Calculated properties

hybrid DFT (HSE06) predicts that Ca on Zr's site next to a vacancy of O in monoclinic ZrO2 [P21/c] (charge -1, spin 1/2, on the O site with 3 Zr at a mean 2.09 Å, about C1 symmetry, nucleus: O with 4 Zr at 2.10 to 2.27 Å, 4.97 Å from the atom with the most spin) has a p-orbital spin population in the atom's PAW sphere of 0.004 electrons.